formula; space group; functional; remark; energy of mixing from Cr3CN and Ni3CN in the Cmcm structure [meV/atom]
Cr3Ni3C2N2; Cm; PBEsol; doubtful: the cell and its end members may not have kept one structure; -33.16